ordered K0.5Na0.5TaO3 [Fm-3m] by MACE-MPA-0 (machine-learned potential) -> VRH shear modulus G 108.5 GPa, Young's modulus (Voigt–Reuss–Hill average) 271.4 GPa, stiffness matrix element C11 389.9 GPa, stiffness matrix element C12 76.68 GPa, stiffness matrix element C44 84.60 GPa, Poisson's ratio (Hill) 0.250